Computed values

We ran r2SCAN on Co3 Na7 O12 V2 [C2, #5] and found that its theoretical Eg sampled on the k-grid (possibly larger than the full-zone gap, set to 0 when less than 0.1 eV) is 0.00 eV.
When Cd2 F1 N1 [P-3m1, #164] is calculated with r2SCAN, the mean atomic volume is 14.7 Å³ per atom.
In the lab, BaTiO3 (Pm-3m) at ambient pressure shows a band gap of 3.41 eV (thermal gap from high-temperature equilibrium conductivity (above 600 C), conductivity minimum vs PO2). When cubic BaTiO3 [Pm-3m] (at 4 GPa, started as I4/mcm) is calculated with HSEsol, the theoretical band gap Eg is 3.27 eV.
When Cl6 Cs2 Cu1 Sc1 [P-3m1, #164] is calculated with PET-OMAD-S (machine-learned potential), the Voigt–Reuss–Hill shear modulus is 7.30 GPa, the E_VRH is 19.14 GPa, the elastic constant C11 is 27.45 GPa, the elastic constant C12 is 11.24 GPa, the elastic constant C13 is 7.22 GPa and the elastic constant C33 is 49.07 GPa.
We ran PBEsol on Ga1 Ge1 Sb1 Se4 [I-4m2, #119] and found that its mass density is 5.781 g/cc, its average nearest-neighbor distance ⟨dNN⟩ is 2.598 Å, its a is 5.567 Å, its length of lattice vector c is 10.75 Å and its mean distance d_avg of the 6 nearest atoms from the Ga site is 2.697 Å.
When Ca1 O6 Pb1 Sr1 Ti1 [I-4, #82] (-2.25% biaxial strain in the (001) plane) is calculated with r2SCAN, the theoretical band gap Eg is 2.29 eV.
We ran LDA+U on Ca2 O6 Ti1 V1 [P4/mmm, #123] (on the lattice of Sr2TiVO6) and found that its net magnetization is 0.10 μB/atom.
When O2 Ru1 S2 Sr2 [Imm2, #44] (-1% biaxial strain in the (001) plane) is calculated with PBEsol, the mean atomic volume is 17.5 Å³ per atom.
When Hf1 Se4 Sn1 [P4/mmm, #123] (at 4 GPa) is calculated with LDA, the mean density of states in a window of roughly ±0.2 eV centred on EF is 0.535 states/eV per atom.
When Ga1 In1 S1 Se1 [R3m, #160] (-0.8% biaxial strain in the (0001) plane) is calculated with MACE-MPA-0+D3(BJ) (machine-learned potential), the E_strained − E_unstrained is 1.143 meV atom⁻¹ and the mean in-plane stress σ∥ (positive = tensile) is -0.887 GPa.
In experiments on unstrained Zn3P2 (P42/nmc), the band gap is 1.5 eV (300 K, direct). We ran PBE0@PBE on α-zinc phosphide [P4₂/nmc, #137] (+2% biaxial strain in the (100) plane, other dimensions held) and found that its theoretical band gap Eg is 1.69 eV.
We ran PBEsol on BaNi2AsSb [I4mm] (+1.5% uniaxial strain along [001]) and found that its a is 4.249 Å, its length of lattice vector c is 11.66 Å, its mass density is 7.121 g/cc, its average nearest-neighbor distance ⟨dNN⟩ is 2.594 Å, its shortest Ni–neighbor distance in the first coordination shell is 2.342 Å and its maximum distance from Ni to its first-shell neighbors is 2.498 Å.